First-principles data

According to HSE06, interstitial H near the interface of monoclinic HfO2(001) on amorphous SiO2 (1.5 Å into the amorphous SiO2 from interface 1, bonded to 1 O at charge +1, bonded to 1 Si at charge -1) (remark: one site in one model; this method missed its lab check) has a transition level above valence band of monoclinic HfO2 (+1/-1) of 4.10 eV, a transition level below conduction band of monoclinic HfO2 (+1/-1) of 1.58 eV, a transition level above valence band of amorphous SiO2 (+1/-1) of 4.64 eV and a transition level below conduction band of amorphous SiO2 (+1/-1) of 2.83 eV.